compound & symmetry & functional & result & expt. \\
\hline
rhodium germanide Rh₃Ge & I4/mcm & r²SCAN & D_calc 11.39 g cm⁻³; energy relative to competing phases 41 meV per atom; cohesive energy 5.36 eV/atom; DOS at EF 0.82 per eV per atom & - \\
strontium gallium tin nitride Sr₂GaSnN & P2₁/m & r2SCAN+rVV10 & D_calc 5.10 g cm⁻³; energy relative to competing phases 80 meV per atom; cohesive energy 3.76 eV/atom; DOS at EF 0.10 per eV per atom & - \\
barium vanadium oxide Ba₂V₃O₉ & P2₁ & r2SCAN+U & D_calc 4.54 g cm⁻³; energy relative to competing phases -1 meV per atom & - \\
titanium oxide Ti₄O & Pm3̄m & r²SCAN & D_calc 4.83 g cm⁻³; cohesive energy 5.50 eV/atom; DOS at EF 0.691 per eV per atom & - \\
InAsS₄ & I4̄ & r²SCAN & D_calc 3.33 g cm⁻³; energy relative to competing phases 76 meV per atom; cohesive energy 3.14 eV/atom & - \\
LiYSc2Te4 & I4/mmm & r2SCAN+rVV10 & D_calc 5.50 g cm⁻³; energy relative to competing phases 46 meV per atom; cohesive energy 4.45 eV/atom; DOS at EF 0.48 per eV per atom & - \\
Ca-Ho-Cd compound CaHoCd₄ & Immm & r²SCAN & D_calc 7.34 g cm⁻³; energy relative to competing phases 16 meV per atom; DOS at EF 0.47 per eV per atom & - \\
copper indium aluminum sulfide Cu₂InAlS₄ & I4̄ & r2SCAN+rVV10 & D_calc 4.22 g cm⁻³; energy relative to competing phases 4 meV per atom; cohesive energy 4.17 eV/atom & - \\
Ba-Ag-In compound Ba₄Ag₃In & Pm & r²SCAN & D_calc 5.48 g cm⁻³; energy relative to competing phases 22 meV per atom; cohesive energy 2.72 eV/atom; DOS at EF 0.64 per eV per atom & - \\
SbS7F48 & Im-3m & rev-vdW-DF2 & D_calc 2.43 g cm⁻³; energy relative to competing phases 21 meV per atom; DOS at EF 0.42 per eV per atom & - \\
Tc-Ni compound Tc₃Ni & Pm3̄m & r²SCAN & D_calc 11.05 g cm⁻³; energy relative to competing phases 114 meV per atom; cohesive energy 5.86 eV/atom; DOS at EF 0.84 per eV per atom & - \\
calcium zinc oxide Ca₄ZnO₅ & I4 & r2SCAN+rVV10 & D_calc 3.94 g cm⁻³; energy relative to competing phases 58 meV per atom; cohesive energy 5.38 eV/atom & - \\
scandium copper germanide Sc₃Cu₄Ge₄ & Immm & r²SCAN & D_calc 6.52 g cm⁻³; energy relative to competing phases -38 meV per atom; cohesive energy 4.54 eV/atom; DOS at EF 0.20 per eV per atom & - \\
γ-MoC & P-6m2 & r2SCAN+rVV10 & D_calc 8.71 g cm⁻³; energy relative to competing phases -79 meV per atom; cohesive energy 7.04 eV/atom; DOS at EF 0.19 per eV per atom & density = 8.65 g/cm³ (γ, hexagonal) \\
Zn₅SeS₄ & I4̄m2 & r2SCAN+rVV10 & D_calc 4.44 g cm⁻³; energy relative to competing phases 6 meV per atom; cohesive energy 3.27 eV/atom & - \\
Ti-Zn-Ga compound Ti₅ZnGa₃ & P6₃/mcm & r²SCAN & D_calc 6.01 g cm⁻³; energy relative to competing phases 16 meV per atom; cohesive energy 4.16 eV/atom; DOS at EF 0.66 per eV per atom & - \\